Calculations on orthorhombic K<sub>2</sub>AuSb [Cmcm, No. 63] with r²SCAN yield an ε<sub>∞</sub> (r2SCAN) of 6.99. With linear response in PBEsol, we obtain for tetragonal LaGeSi [I4<sub>1</sub>md, No. 109] a total EPC strength of 0.73. Calculations on Sr2Cu3O5 [Immm] with r2SCAN, for the best-conducting or the mean polarisation yield a photon energy at which the imaginary part of the interband dielectric function reaches 1 (highest-conductivity polarization or polarization average) of 0.58 eV and an energy ħω_pl of the lowest plasma resonance (highest-conductivity or mean polarisation) of 2.84 eV. With r²SCAN, we obtain for Zr3B4 [Immm] an E<sub>form</sub> of -0.87 eV atom⁻¹.